{"formula": "crystalline Ti3WN4 on amorphous ZrO2", "xc": "r²SCAN", "remark": "a learned potential made the glass", "vacuum work function of the electrode cleaved from the insulator [eV]": 2.952, "unrelaxed work of separation [J/m²]": 1.898}
{"formula": "Cd on a-HfO2", "xc": "r²SCAN", "remark": "a learned potential made the glass", "vacuum work function of the electrode cleaved from the insulator [eV]": 3.846, "unrelaxed work of separation [J/m²]": 0.511}